We ran LAK on r2SCAN geometries on a Ga atom (bonded to 4 O; 3.92 Å from the defect) at an O vacancy with one H 2.0 Å away (charge -1; as H on metal; the missing O was bonded to 2 Ga and 2 Zn; the metals nearest to the vacant site are Ga at 1.5 Å, Zn at 1.6 Å, Ga at 2.0 Å, Zn at 2.7 Å and Zn at 2.8 Å) in amorphous Ga-Zn oxide (Ga:Zn = 2:1) (remark: such values missed their lab check; a learned potential made the glass; metals trap two of the electrons) and found that its quadrupole interaction constant C_Q of the ⁷¹Ga nucleus is -19.6 MHz.

When a Ga atom (bonded to 4 O; 3.02 Å from the defect) at an O vacancy (charge 0; the missing O was bonded to 1 In and 2 Ga; nearest metals In at 1.8 Å, Ga at 1.8 Å, Ga at 3.0 Å, Ga at 3.1 Å and Ga at 3.5 Å) in amorphous indium gallium oxide with an atomic In:Ga ratio of 1:5 is calculated with r2SCAN (remark: such values missed their lab check; a learned potential made the glass), the quadrupole interaction constant C_Q of the ⁷¹Ga nucleus is 25.1 MHz and the EFG asymmetry parameter η is 0.40.

We ran r2SCAN on a Ga atom (bonded to 4 O; to 5 O without the defect; 2.49 Å from the defect) at an O vacancy holding one H (charge +1; as H on metal; the missing O was bonded to 2 In and 2 Ga; nearest metals Ga at 1.9 Å, In at 2.1 Å, In at 2.3 Å, Ga at 2.5 Å and Ga at 3.7 Å) in amorphous indium gallium oxide with an atomic In:Ga ratio of 1:2 (remark: such values missed their lab check; a learned potential made the glass; the structure isn't a minimum in HSE06) and found that its quadrupole interaction constant C_Q of the ⁷¹Ga nucleus is 24.3 MHz and its EFG asymmetry parameter η is 0.16.

When a Ga atom (bonded to 4 O; 3.71 Å from the defect) at two interstitial H from a split H2 (charge 0; as one H on metal and a hydroxyl; the metals nearest to either H are In at 1.8 Å, Ga at 2.3 Å, In at 2.7 Å, In at 2.7 Å and In at 2.8 Å) in amorphous indium gallium oxide with an atomic In:Ga ratio of 1:1 is calculated with LAK on r2SCAN geometries (remark: such values missed their lab check; a learned potential made the glass), the quadrupole interaction constant C_Q of the ⁷¹Ga nucleus is 18.0 MHz.